HSE06 on r2SCAN geometries gives an O atom (bonded to 2 In and 1 Ga; 2.62 Å from the defect) at interstitial H (charge -1; as H on metal; nearest metals In at 1.9 Å, In at 2.0 Å, Ga at 2.7 Å, In at 3.1 Å and Zn at 3.2 Å) in amorphous multicomponent oxide with In, Ga and Zn cations in a mole ratio of 2:3:1 (remark: such values missed their lab check; a learned potential made the glass; usually not the lowest form at this charge; includes a lasting rearrangement of the glass) a ¹⁷O quadrupole coupling constant (C_Q) of 5.06 MHz.
HSE06 on r2SCAN geometries gives an O atom (bonded to 3 In; 2.49 Å from the defect) at an O vacancy (charge +2; the missing O was bonded to 4 In; nearest metals In at 2.3 Å, In at 2.5 Å, In at 2.6 Å, Zn at 3.2 Å and In at 3.4 Å) in amorphous multicomponent oxide with In, Ga and Zn cations in a mole ratio of 4:2:3 (remark: such values missed their lab check; a learned potential made the glass) a ¹⁷O quadrupole coupling constant (C_Q) of 4.51 MHz.
HSE06 on r2SCAN geometries gives an O atom (bonded to 1 In and 2 Ga; 2.96 Å from the defect) at interstitial H (charge -1; as H on metal; nearest metals In at 1.9 Å, Ga at 1.9 Å, Zn at 2.0 Å, Ga at 3.1 Å and Ga at 3.3 Å) in amorphous multicomponent oxide with In, Ga and Zn cations in a mole ratio of 1:3:2 (remark: such values missed their lab check; a learned potential made the glass; usually not the lowest form at this charge) a ¹⁷O quadrupole coupling constant (C_Q) of -2.46 MHz.
DFT (r2SCAN) predicts that an O atom (bonded to 3 In and 1 Zn; 3.49 Å from the defect) at an O vacancy (charge +2; the missing O was bonded to 4 In; nearest metals In at 2.3 Å, In at 2.5 Å, In at 2.5 Å, In at 3.1 Å and In at 3.6 Å) in amorphous multicomponent oxide with In, Ga and Zn cations in a mole ratio of 10:1:1 (remark: such values missed their lab check; a learned potential made the glass) has a ¹⁷O quadrupole coupling constant (C_Q) of -1.75 MHz and an EFG asymmetry parameter η of 0.77.